GeSb2S4 (space group I-4m2) / LAK (remark: doubtful: it includes the strain energy of another functional's geometry) / E_form: -0.10 eV/atom